Simulation summary

crystal	symmetry	system	measured	theory	remark	result
SnPtS4 (tin platinum sulfide)	P-3m1	-	-	r2SCAN+D3(BJ)	-	energy of formation -0.53 eV per atom
B2GaO4S2Sr	P-1	-	-	DFT-r2SCAN	-	volume 13.8 Å³ per atom
La2AuO2 (lanthanum gold oxide)	I4/mmm	in the Y2AuO2 lattice	-	DFT-r2SCAN	-	calculated band gap 0.00 eV
YZnCuSi2 (yttrium zinc copper silicide)	I-4m2	-	-	DFT-PBEsol	-	volume 15.9 Å³ per atom
Ge3N4	I-43d	-	-	DFT-r2SCAN	doubtful: two programs disagree under PBEsol	mean lattice thermal conductivity at 300 K 80.26 W/(m K); mean lattice thermal conductivity at 300 K with a single isotope of each element 92.99 W/(m K)
L12 FePd3	-	under 10 GPa	-	rev-vdW-DF2	-	lowest optical phonon at the zone centre (negative if imaginary) 144.2 cm⁻¹
Nowotny–Juza LiNZn	-	-	density 4.61 g/cm³ (antifluorite type), a = 4.89 Å (C1 type, ordered)	DFT-r2SCAN	-	density 4.972 g/cm³; mean distance to the nearest neighbour 2.108 Å; lattice constant a 4.867 Å; mean distance from the N site to its 8 nearest neighbours 2.108 Å
Nb-Mo-Co compound Nb2MoCo	P4/mmm	+3.6% [001] uniaxial strain	-	DFT (LDA)	-	density of states within about 0.2 eV of the Fermi level 1.044 states/eV per atom; mean Fermi velocity 2.870 10⁵ m/s; largest spin moment on one atom 0.000 μB
tetragonal WO3	P4/ncc	-1.5% uniaxial strain along [110]	unstrained WO3 (monoclinic, P21/c): band gap 2.8 eV	EV93	-	calculated band gap 1.51 eV
RbIO3	R3c	-	-	DFT-PBEsol	doubtful: it relaxed to a cell whose proportions differ from the given one's by over 8%	mean electronic relative permittivity 3.920; long-wavelength refractive index (mean over directions) 1.980; birefringence (extraordinary less ordinary index) -0.154
Sc2Te (scandium telluride)	P4/nmm	-	-	MACE-MPA-0 (machine-learned potential)	-	volume 26.2 Å³ per atom
LuWO4	P2/c	+2.4% biaxial strain in the (010) plane, other dimensions held	-	DFT-r2SCAN	without LO-TO splitting	top optical phonon 797 cm⁻¹
ε-NTa	P-62m	under 4 GPa	-	DFT-r2SCAN	-	lowest optical phonon at the zone centre (negative if imaginary) 151.0 cm⁻¹
CuGeInS4	I-4	(100) in-plane biaxial strain of +1%	-	DD-RSH-CAM	-	calculated band gap 2.91 eV
Ca2MgS3 (calcium magnesium sulfide)	P-3m1	-	-	evGW0@PBEsol	-	calculated band gap 4.45 eV
ScGe2 (scandium germanide)	Cmcm	-	-	DFT-r2SCAN	-	lowest optical phonon at the zone centre (negative if imaginary) 86.17 cm⁻¹